Calculated properties

Formula & Space group & Case & Method & Remark & Result & observed \\
\hline
SnGeSeTe & Pm & - & DFT-LDA & doubtful: it includes the strain energy of another functional's geometry & formation energy -0.2 eV per atom & - \\
titanium aluminium carbide 312 MAX phase & - & -1.5% uniaxial deformation along [0001] & DFT (PBEsol) & - & lattice constant a 3.059 Å; lattice constant c 18.23 Å; density 4.377 g/cm³; mean distance to the nearest neighbour 2.209 Å; shortest distance from Al to its first shell of neighbours 2.844 Å; longest distance from Al to its first shell of neighbours 3.059 Å & unstrained Ti3AlC2 (312 MAX phase, P63/mmc): a = 3.075, c = 18.578 Å; unstrained Ti3AlC2 (hexagonal MAX phase, P63/mmc): density 4.25 g/cm³ (theoretical density) \\